Calculated properties

Task: estimate the DFT-r2SCAN result for Sc3AsSe2 [Immm, no. 71].
Answer: mean Bader basin volume (Sc) 11.4 Å³, mean Bader basin volume (As) 30.0 Å³ and mean Bader basin volume (Se) 29.3 Å³